DFT results

We ran HSE06 on r2SCAN+rVV10 geometries on Mg-Hf co-doped wurtzite Al0.67Sc0.33N with 8.33% Mg and 8.33% Hf on the cation sites (zero stress, single Al24Sc16Hf4Mg4N48 SQS, lowest-energy unconstrained switching path found, 48 f.u. reversed) (remark: not checked against measurements) and found that its switching barrier is 16.4 meV per formula unit.